First-principles data

reaction Rh(acac)2* → Rh(acac)* + acac* on Al/Rh-terminated RhAl(110), acac: acetylacetonate
functional: rev-vdW-DF2
remark: the barrier may be too low, as DFT didn't follow the whole path; the barrier may be far too high, as the path may not begin at the reactant's lowest pose
imaginary frequency of the transition state (magnitude, rigid slab): 97 cm-1
zero-point energy contribution to the forward activation barrier: 0.00 eV